Simulation summary

* GaSn3Sr2Zn4 (No. 115), neutral interstitial B atom, 30-atom cell: r2SCAN DOS within ~0.4 eV of E_F 0.242 states/eV per atom
* C2Hf4N3Nb (No. 8), neutral vacancy on the Hf sublattice (site 4 of 4), 30-atom cell: HSE06 DOS within ~0.4 eV of E_F 0.199 states/eV per atom